TaPtAl2 in I4/mmm by PBE → lowest optical phonon at the zone centre (negative if imaginary) 93.08 cm⁻¹